First-principles data

PBE gives B1 PbS (-0.75% uniaxial strain along [001]) a lowest zone-centre optic mode frequency (negative when imaginary) of 56.60 cm^-1.
SevenNet-0 (machine-learned potential) gives Hf2MoN3 (space group P-3m1) a lowest zone-centre optic mode frequency (negative when imaginary) of 63.66 cm^-1.
PBEsol predicts that NbVAg₂O₆ (space group Fm3̄m, No. 225) has a lowest zone-centre optic mode frequency (negative when imaginary) of -325.3 cm^-1.
r2SCAN gives GaAuLi₂ (space group F4̄3m, No. 216) (at 10 GPa) a lowest zone-centre optic mode frequency (negative when imaginary) of 168.0 cm^-1.
SevenNet-0 (machine-learned potential) gives Pb3Zr2Se7 (space group I4/mmm) a lowest zone-centre optic mode frequency (negative when imaginary) of -67.57 cm^-1.
EAM (force field) gives AgAl5 (space group C2/m) a lowest zone-centre optic mode frequency (negative when imaginary) of 78.30 cm^-1.
PBEsol predicts that Si₂GeSn (space group R3m, No. 160) (+1.6% uniaxial strain along [1-100]) has a lowest zone-centre optic mode frequency (negative when imaginary) of 58.04 cm^-1.
PBE predicts that NiAs₂ (space group C2/c, No. 15) (+2% uniaxial strain along [001]) has a lowest zone-centre optic mode frequency (negative when imaginary) of -56.38 cm^-1.
PBEsol predicts that GaInNAs (space group R3m, No. 160) has a lowest zone-centre optic mode frequency (negative when imaginary) of 71.19 cm^-1.
PET-OMat-S (machine-learned potential) predicts that GaAlP₂ (space group R3m, No. 160) has a lowest zone-centre optic mode frequency (negative when imaginary) of 92.42 cm^-1.
WC predicts that In₃SbP₂ (space group I4̄m2, No. 119) (-1.5% biaxial strain in the (110) plane) has a lowest zone-centre optic mode frequency (negative when imaginary) of 34.49 cm^-1.
PBE predicts that AlGaAsSb (space group R3m, No. 160) has a lowest zone-centre optic mode frequency (negative when imaginary) of 52.17 cm^-1.
bond-order (force field) gives ZnCdTe₂ (space group R3m, No. 160) (-3.6% biaxial strain in the (0001) plane, other dimensions held) a lowest zone-centre optic mode frequency (negative when imaginary) of 60.81 cm^-1.
PET-OMat-S (machine-learned potential) predicts that Al₂In₄As₃Sb₃ (space group Cm, No. 8) has a lowest zone-centre optic mode frequency (negative when imaginary) of 27.76 cm^-1.
PBE predicts that Cu₂Co (space group Fm3̄m, No. 225) has a lowest zone-centre optic mode frequency (negative when imaginary) of 173.4 cm^-1.
PET-OMat-S (machine-learned potential) gives LiZnAsO4 (space group I-4) a lowest zone-centre optic mode frequency (negative when imaginary) of 157.7 cm^-1.
PET-OMat-S+D3(BJ) (machine-learned potential) gives AgCoO2 (space group R-3m) a lowest zone-centre optic mode frequency (negative when imaginary) of 88.23 cm^-1.
Tersoff (force field) gives GeSi₁₁ (space group Pmm2, No. 25) (+3% uniaxial strain along [010], other dimensions held) a lowest zone-centre optic mode frequency (negative when imaginary) of 99.14 cm^-1.
MACE-MPA-0 (machine-learned potential) predicts that Zr₂LaKO₆ (space group Amm2, No. 38) has a lowest zone-centre optic mode frequency (negative when imaginary) of -34.89 cm^-1.
PBE predicts that Mg2BePAs (space group P3m1) has a lowest zone-centre optic mode frequency (negative when imaginary) of 113.1 cm^-1.
PBEsol predicts that wurtzite AlAs (space group P63mc) has a lowest zone-centre optic mode frequency (negative when imaginary) of 67.12 cm^-1.
LDA gives GaSb (+2.4% biaxial strain in the (110) plane) a lowest zone-centre optic mode frequency (negative when imaginary) of 212.5 cm^-1.
PBEsol gives cubic perovskite PbSnO3 (space group Pm-3m) a lowest zone-centre optic mode frequency (negative when imaginary) of -114.9 cm^-1.
PBEsol predicts that Li2MgPb (space group Fm-3m) (on the lattice of Li2CdPb) has a lowest zone-centre optic mode frequency (negative when imaginary) of 132.1 cm^-1.